antimonselite (antimony triselenide), Li on the Sb site, Wyckoff position 4c, coordinated by 6 Se at an average distance of 2.95 Å by HSE -> transition level above valence band (0/-2) 0.45 eV, transition level below conduction band (0/-2) 1.00 eV
rhombohedral BTO, P on the O site by r2SCAN with HSE06 band edges (remark: the host's gap is unsure; this method missed its lab check) -> transition level above valence band (+3/-1) 2.69 eV, transition level below conduction band (+3/-1) 1.27 eV
4H-silicon carbide (P63mc), Mg–vacancy complex (Mg_{Si}–V_{Si}), on two quasi-cubic Si lattice sites, total spin moment 0 μB in the 0 charge state and 1 μB in the -1 charge state, a metastable rather than ground state in the -1 charge state by HSE (remark: the same atoms are lower as another defect; the spin is unsure; may be a broken-symmetry spin state) -> transition level above valence band (0/-1) 1.64 eV, transition level below conduction band (0/-1) 1.50 eV
Be_i in CDO (SiCOH), CH3/Si = 2/3, ensemble mean over amorphous models, lowest-energy site in each by r²SCAN (remark: not checked against measurements; the glass is a bond-switching model) -> transition level above valence band (+2/0) 2.73 eV
monoclinic ZrO2 (P21/c), Be on Zr's site by HSE (remark: the host's gap may be too narrow) -> transition level above valence band (+2/+1) 1.24 eV
theta-aluminum oxide, Hf–vacancy complex (Hf_{Al}–V_{O}), most stable geometry for each charge state by r²SCAN (remark: not checked against measurements) -> transition level above valence band (0/-1) 4.88 eV, pressure coefficient of the transition level's height above the valence band (0/-1) 11 meV/GPa, pressure coefficient of the transition level's depth below the conduction band (0/-1) 34 meV/GPa
silicon carbodiimide nitride (Aea2), Ba on the Si site by DD-RSH-CAM -> transition level above valence band (0/-1) 2.13 eV, transition level below conduction band (0/-1) 5.33 eV, transition level above valence band (-1/-2) 3.06 eV, transition level below conduction band (-1/-2) 4.40 eV
interstitial Ir atom in a-SiOₓ (x = 1.5), ensemble mean over amorphous models, lowest-energy site in each by HSE06 on r2SCAN geometries (remark: not checked against measurements; the glass is a bond-switching model; inside a band) -> transition level above valence band (+3/+2) -0.52 eV, transition level above valence band (+2/+1) -0.47 eV
ordered Ga0.125Al0.875N (Cm), Ar interstitial, chemically ordered alloy by HSE (remark: the carriers may be the host's own; a lower state may be missing; a charge may not be stable; the host's gap may be too narrow; this method missed its lab check) -> transition level above valence band (+2/+1) 1.19 eV, transition level below conduction band (+2/+1) 4.04 eV, transition level above valence band (+1/0) 1.22 eV, transition level below conduction band (+1/0) 4.01 eV
ordered In0.25Al0.75P (P-43m), Ta on the In site, chemically ordered alloy by DD-RSH-CAM (remark: spin-orbit coupling matters here, and is left out; less sure for a partly filled d or f shell) -> transition level above valence band (+2/+1) 0.70 eV, transition level below conduction band (+2/+1) 1.85 eV, transition level above valence band (+1/0) 1.30 eV, transition level below conduction band (+1/0) 1.25 eV
ordered In0.5Al0.5P (P-4m2), As on the In site by r2SCAN with HSE06 band edges -> transition level above valence band (+2/+1) 0.63 eV, transition level below conduction band (+2/+1) 1.64 eV, transition level above valence band (+1/0) 1.06 eV, transition level below conduction band (+1/0) 1.21 eV
wurtzite GaN (P63mc), Mg on Ga's site next to Mn on Ga's site, in its lowest form at each charge by HSE (remark: not checked against measurements) -> transition level above valence band (0/-1) 1.35 eV, pressure coefficient of the transition level's height above the valence band (0/-1) 14 meV/GPa, pressure coefficient of the transition level's depth below the conduction band (0/-1) 24 meV/GPa